CaIr2SiP (I4mm, No. 107) was studied in a learned potential, on a structure that the potential relaxed and DFT didn't, where its MLIP-relaxed volume (no DFT relaxation) equals 15.93 Å^3/atom, its formation energy from a machine-learning potential on its own relaxed structure without DFT relaxation equals -0.888 eV atom⁻¹ and its ΔE_MLIP vs. competing phases (MLIP-relaxed, not DFT-relaxed) equals 3 meV atom⁻¹.